DFT results

## Lu₂TlC (#166), spin-orbit: if heavy
the Boltzmann equation for a metal (r2SCAN, scaled by Ziman's formula, with PBEsol's spin-orbit correction) results
electrical resistivity due to phonon scattering at 77 K in the Ziman approximation, using r2SCAN with any correction for spin-orbit interaction: 6.72 micro-ohm cm

## NaSbTe₂ (#227)
r2SCAN+rVV10 results
ΔE vs. competing phases: -26 meV/atom